r2SCAN run on Al2 Cu2 In1 Sc2 Sn1 (space group Cmmm), +1.5% isotropic strain within the (100) plane finished: density of states within about 0.2 eV of the Fermi level = 0.420 states/eV per atom, energy relative to the unstrained cell = 3.868 meV/atom, mean in-plane stress, positive in tension = 2.277 GPa
r2SCAN+SOC run on GdNiPb2 (space group P4/nmm) finished: density of states within about 0.2 eV of the Fermi level = 0.638 states/eV per atom, largest spin moment on one atom = 6.816 μB, largest orbital moment on one atom, in size = 0.015 μB
r2SCAN run on Y2Cr2C3 (space group C2/m), +1% biaxial strain in the (001) plane finished: density of states within about 0.2 eV of the Fermi level = 0.640 states/eV per atom, energy relative to the unstrained cell = 2.299 meV/atom, mean in-plane stress, positive in tension = 2.631 GPa
PBEsol run on Ca2NiN2 (space group C2/m), +1% uniaxial strain along [010], other dimensions held finished: density of states within about 0.2 eV of the Fermi level = 0.398 states/eV per atom, energy relative to the unstrained cell = 0.890 meV/atom, uniaxial stress, positive in tension = 1.953 GPa
r2SCAN+D3(BJ) run on RhO2 (space group R-3m) finished: density of states within about 0.2 eV of the Fermi level = 0.928 states/eV per atom, mean Fermi velocity = 2.101 10⁵ m/s
PBEsol run on Ag2 Bi1 Pd3 (space group Cmmm), lattice parameters set to Pd3Ag2Sn values finished: density of states within about 0.2 eV of the Fermi level = 0.411 states/eV per atom
PBEsol run on Ca1 N3 Ru1 (space group Cmcm), lattice parameters set to CaFeN3 values finished: density of states within about 0.2 eV of the Fermi level = 0.439 states/eV per atom
mTASK run on Al8 Cu1 (space group I4/mmm), +1% isotropic strain within the (001) plane finished: density of states within about 0.2 eV of the Fermi level = 0.278 states/eV per atom
vdW-DF3-opt2 run on Hf1 Si4 Ti2 W1 (space group Pmm2), at p = 12 GPa finished: density of states within about 0.2 eV of the Fermi level = 0.443 states/eV per atom
N12 run on Ag2 Co3 Ti2 (space group R3m) finished: density of states within about 0.2 eV of the Fermi level = 1.225 states/eV per atom, spin polarisation near the Fermi level = -25.54 %, largest spin moment on one atom = 1.725 μB
vdW-DF2 run on Al1 Fe4 Hf1 (space group F-43m), moments at tetrahedral angles finished: density of states within about 0.2 eV of the Fermi level = 1.427 states/eV per atom, largest spin moment on one atom = 0.859 μB, energy relative to the parallel start = 113.8 meV per Fe atom
HSE06 run on Al1 Hf1 In1 Zr1 (space group P4mm) finished: density of states within about 0.2 eV of the Fermi level = 0.538 states/eV per atom, mean Fermi velocity = 5.021 10⁵ m/s
MS2 run on alpha-chromium metal finished: density of states within about 0.2 eV of the Fermi level = 0.600 states/eV per atom, mean Fermi velocity = 5.818 10⁵ m/s
PBEsol run on Au5 Pt1 (space group P-62m), uniaxial [1-100] strain of -3%, laterally clamped finished: density of states within about 0.2 eV of the Fermi level = 0.322 states/eV per atom, uniaxial stress, positive in tension = -9.727 GPa
r2SCAN run on Ge1 Hf5 Sn2 Zr1 (space group Amm2) finished: density of states within about 0.2 eV of the Fermi level = 0.334 states/eV per atom
r2SCAN run on Co1 Ge3 Pd2 Ti3 (space group Amm2), -0.5% isotropic strain within the (001) plane finished: density of states within about 0.2 eV of the Fermi level = 0.754 states/eV per atom, energy relative to the unstrained cell = 0.674 meV/atom, mean in-plane stress, positive in tension = -1.285 GPa